NiGe₆₄ (R-3m), Cᵢ defect by r²SCAN → volume change on inserting one C atom 15.3 Å^3, difference in total cell magnetic moment (with minus without one interstitial C atom) 0.00 Bohr magnetons
Nb4GaC3 (P63/mmc), (0001) surface by RPA, on RPBE's structures → E_ads^RPA(CO) -1.83 eV
KNa₂Sb (Fm-3m) by r²SCAN → formation energy from the elements -0.59 eV per atom
MgScAlO₄ (P2₁/m) by r2SCAN+rVV10 → volume 10.7 Å³ per atom
Ag₂CuSbTe₄ (I-42m), Nᵢ defect by r2SCAN+rVV10 → E_bind (single N interstitial) -2.23 eV, volume change on inserting one N atom -2.9 Å^3, difference in total cell magnetic moment (with minus without one interstitial N atom) 0.00 Bohr magnetons
NiNb₃S₆ (P6₃22) by r²SCAN → calculated band gap 0.00 eV; vs observed: band gap = 0 eV (metallic, no gap)
Cu₃Ru₄O₁₂ (Im-3) by r²SCAN → formation energy from the elements -1.02 eV per atom
TaMoN (P4/nmm) by r2SCAN+rVV10 → K0 330 GPa
LaGeSb (Cmcm) by r²SCAN → K0 67 GPa
La₂O₂Se (P-3m1) by r²SCAN → net magnetic moment μ 0.00 μB/atom
CoNiAl₂(102) surface (P4/mmm) by RPBE (remark: on (102), next to Al and Co) → RPBE energy barrier for N₂ dissociation from the molecularly adsorbed state 2.36 eV, dissociative adsorption barrier of gas-phase N₂ (RPBE) 2.05 eV, N₂ dissociation TS energy (RPBE) 2.051 eV
NiRhGe(210) surface (Pnma), spin-restricted by r²SCAN → surface energy 1.64 J/m^2